DFT results

the sodium vanadium oxide Na₂V₅O₁₀ (P1, no. 1) was studied in r2SCAN+U, where its crystal density equals 3.64 g/cm³.
RbCr₂BrCl₄ (P4/mmm, no. 123) was studied in DFT-PBE, where its magnetization M equals 0.0 μB per atom.
MnFeF6 (C2/c) was studied in r2SCANh, where its largest local moment equals 4.07 Bohr magnetons, its Js equals 0.00 T and its energy change from FM to the most stable non-FM ordering equals -59 meV per magnetic atom.
the mercury palladium iodide Hg₂PdI₆ (P1̄, no. 2) was studied in vdW-DF3-opt2, where its heat of formation equals -0.2 eV/atom.
Within r2SCAN+rVV10, CaHfO₂(OH)₂ (P2₁2₁2, no. 18) is found to have a shear modulus of elasticity of 62 GPa and a Young's modulus E of 158 GPa.
Ti₆IrCu intermetallic (Pm3̄, no. 200) was studied in DFT-r2SCAN, where its crystal density equals 7.24 g/cm³, its ΔE vs. competing phases equals 25 meV/atom, its cohesive energy of the solid equals 5.22 eV/atom and its density of states at the Fermi level equals 0.87 per eV per atom.
Rb2WS4 (P21/m) was studied in DFT-r2SCAN, where its magnetization M equals 0.0 μB per atom.
the lithium silver oxide LiAg₃O₂ (Ibam, no. 72) was studied in DFT-HSE06, where its calculated minimum direct energy gap equals 1.86 eV.
the sodium lithium manganese sulfide NaLiMn₃S₄ (P4̄2m, no. 111) was studied in DFT-r2SCAN, where its heat of formation equals -1.2 eV/atom.
Within r2SCAN+rVV10, HgCl (P62) is found to have a calculated E_gap of 3.1 eV. In the lab, HgCl (I4/mmm) shows a band gap of 3.5 eV.
Within DFT-r2SCAN, the barium gadolinium ruthenium oxide Ba₂GdRuO₆ (Fm3̄m, no. 225) is found to have a heat of formation of -2.7 eV/atom.
Within DFT-r2SCAN, NaCo(CO₃)₂ (R3, no. 146) is found to have a magnetization M of 0.0 μB per atom.
Cu₃Si₂Te₂O₁₃ (P2/m, no. 10) was studied in r2SCAN+D4, where its heat of formation equals -1.5 eV/atom.
Within DFT-r2SCAN, Na₃O(NO₂) (Amm2, no. 38) is found to have a magnetization M of 0.0 μB per atom.
MnAu₂ intermetallic (Pnma, no. 62) (double counting: fixed, kelvin: 600) was studied in PBEsol+DMFT at 600 K with a fixed double counting, where its share of the density of states projected onto magnetic ions at the poorer gap edge in dynamical mean-field theory (0 if there is no gap or a wide band sets it) equals 0.0 % and its mean long-time local moment on manganese in dynamical mean-field theory equals 3.9 Bohr magnetons.
Within DFT-r2SCAN, YCo3Ni2 (P6/mmm) is found to have a magnetization M of 1.0 μB per atom.
Within r2SCAN+U, Mn₂FeO₂(AsO₄) (P1̄, no. 2) is found to have a crystal density of 4.64 g/cm³ and a ΔE vs. competing phases of 51 meV/atom.
Within DFT-PBE, YBO₃ (P2₁/c, no. 14) is found to have a heat of formation of -3.0 eV/atom.
Within HSE06+D3, the rubidium yttrium bismuth sulfide Rb₂YBiS₄ (P2/m, no. 10) is found to have a heat of formation of -1.6 eV/atom.
Within DFT-r2SCAN, Mo3S3Br (R-3) is found to have a crystal density of 5.53 g/cm³, a ΔE vs. competing phases of 11 meV/atom, a cohesive energy of the solid of 4.68 eV/atom and a density of states at the Fermi level of 0.63 per eV per atom.
Within DFT-r2SCAN, the rubidium palladium hydride Rb₂PdH₂ (I4/mmm, no. 139) is found to have a V/N of 24 Å3/atom.
the manganese iron sulfide MnFeS₂ (Pna2₁, no. 33) was studied in DFT-r2SCAN, where its heat of formation equals -0.8 eV/atom.
the magnesium manganese palladium telluride MgMnPd₂Te₂ (P4̄m2, no. 115) was studied in DFT-r2SCAN, where its largest local moment equals 4.36 Bohr magnetons, its Js equals 0.00 T, its absolute value of the spin polarization at EF equals 0.0 % and its energy change from FM to the most stable non-FM ordering equals -6 meV per magnetic atom.
Within DFT-PBE, BaCaSn (Pnma) is found to have a V/N of 38 Å3/atom.
Within DFT-r2SCAN, the radium bismuth protactinium oxide Ra₂BiPaO₆ (I4/m, no. 87) is found to have a magnetization M of 0.0 μB per atom.
Within r2SCAN+U, MnFe₂Sb₂O₁₀ (C2, no. 5) is found to have a heat of formation of -1.7 eV/atom.
LiLaMgIn intermetallic (F4̄3m, no. 216) was studied in DFT-r2SCAN, where its heat of formation equals -0.4 eV/atom.
Within r2SCAN+rVV10, the cadmium ruthenium bromide CdRuBr₆ (P312, no. 149) is found to have a heat of formation of -0.6 eV/atom.
Within r2SCAN+U+rVV10, Na₃VO₄·3H₂O (R3, no. 146) is found to have a heat of formation of -1.7 eV/atom.
ScTiSn intermetallic (P6₃/mmc, no. 194) was studied in DFT-PBE, where its crystal density equals 5.73 g/cm³, its ΔE vs. competing phases equals 126 meV/atom, its cohesive energy of the solid equals 4.58 eV/atom and its density of states at the Fermi level equals 1.23 per eV per atom.
orthorhombic AgInS₂ was studied in DFT-r2SCAN, where its electronic dielectric permittivity εel (r2SCAN meta-GGA) equals 6.44.
Zr2O(PO4)2 (C2/m) was studied in DFT-r2SCAN, where its heat of formation equals -3.1 eV/atom.